{"compound": "parallel bilayer of GaSe-type AlS on H-MoTe2 in AbA CaaC stacking", "system": "sites lettered from the bottom, anions in capitals, strained to a common lattice", "method": "rev-vdW-DF2", "remark": "not checked against measurements; sensitive to the choice of valence shells", "energy relative to AbA BccB stacking [meV per unit cell]": 9.79, "van der Waals gap (distance between facing atomic planes) [Å]": 3.385}